First-principles data

[PBEsol on HSE06 geometries] wurtzite AlN (P63mc), Be on Al's site next to Zr on Al's site, charge +1, spin 1/2, about C1 symmetry, nucleus: Al with 4 N at 1.87 to 1.89 Å, 1.88 Å from the atom with the most spin: quadrupole coupling constant CQ(²⁷Al) = -3.26 MHz, spin density integrated over the atom's Voronoi cell = 0.001 electrons